First-principles data

- TiHf<sub>2</sub>S<sub>4</sub>Se<sub>2</sub> (space group P-3m1): rVV10 Voigt–Reuss–Hill shear modulus 24.12 GPa, modulus of elasticity (Hill average) 59.89 GPa, C11 123.4 GPa, C12 27.76 GPa, C13 12.17 GPa, C33 44.05 GPa